First-principles data

rhombohedral Pd<sub>4</sub>In<sub>3</sub>Ge (#146)
functional: DFT-PBEsol
magnetic moment: 0.00 μB per atom

monoclinic AgCuMgSiS<sub>4</sub> (#7)
functional: DFT-HSE06
magnetic moment: 0.00 μB per atom

LaV3O9 (P63/m)
functional: DFT-r2SCAN
magnetic moment: 0.00 μB per atom

cubic Co<sub>7</sub>Pt<sub>24</sub>Si (#221)
functional: DFT-r2SCAN
magnetic moment: 0.67 μB per atom

trigonal Zr<sub>3</sub>Ta<sub>6</sub>PbSnC<sub>7</sub> (#164)
functional: DFT-r2SCAN
magnetic moment: 0.00 μB per atom

Sc3Mo8N16 (P63/mmc)
functional: DFT-r2SCAN
magnetic moment: 0.00 μB per atom

triclinic Sr<sub>18</sub>Co<sub>12</sub>O<sub>35</sub> (#1)
functional: r2SCAN+U
remark: the magnetic order is undecided
magnetic moment: 0.00 μB per atom

tetragonal MnBe<sub>2</sub>P<sub>2</sub> (#115)
functional: DFT-r2SCAN
magnetic moment: 0.00 μB per atom

tetragonal SmPtGe (#109)
functional: DFT-PBEsol
remark: 4f moments left out
magnetic moment: 0.00 μB per atom

YbSc2ZrS6 (C2/m)
functional: r2SCAN+rVV10
remark: the magnetic order is undecided
magnetic moment: 0.01 μB per atom

cubic RhBi<sub>4</sub> (#230)
functional: r2SCAN+rVV10
magnetic moment: 0.00 μB per atom

monoclinic Ba<sub>15</sub>AgW<sub>7</sub>ReO<sub>40</sub> (#8)
functional: DFT-HSE06
magnetic moment: 0.00 μB per atom

orthorhombic BaAg<sub>2</sub>SnS<sub>4</sub> (#23)
functional: DFT-r2SCAN
magnetic moment: 0.00 μB per atom

orthorhombic HfNiAl (#62)
functional: DFT-r2SCAN
magnetic moment: 0.00 μB per atom

tetragonal MgCdSn<sub>2</sub>As<sub>4</sub> (#82)
functional: r2SCAN+rVV10
magnetic moment: 0.00 μB per atom

monoclinic Cs<sub>3</sub>GaSe<sub>3</sub> (#12)
functional: r2SCANh
magnetic moment: 0.00 μB per atom

BaCu3Si (Pmma)
functional: DFT-r2SCAN
magnetic moment: 0.00 μB per atom

triclinic BaBi<sub>7</sub>V<sub>8</sub>O<sub>32</sub> (#1)
functional: DFT-r2SCAN
magnetic moment: 0.00 μB per atom

trigonal SbS (#164)
functional: r2SCAN+D4
magnetic moment: 0.00 μB per atom

Ni2Pd3Pt5 (P4/mmm)
functional: DFT-r2SCAN
magnetic moment: 0.50 μB per atom

triclinic Ca<sub>7</sub>Mn<sub>8</sub>SbTe<sub>8</sub>O<sub>48</sub> (#1)
functional: r2SCAN+U
remark: the magnetic order is undecided
magnetic moment: 0.01 μB per atom

wolframite-type MgMoO4 (P2/c)
functional: r2SCAN+U
magnetic moment: 0.00 μB per atom

trigonal Sc<sub>2</sub>ON<sub>2</sub>H<sub>2</sub> (#164)
functional: vdW-DF-cx
magnetic moment: 0.00 μB per atom

tetragonal LiAgF<sub>4</sub> (#140)
functional: DFT-r2SCAN
magnetic moment: 0.00 μB per atom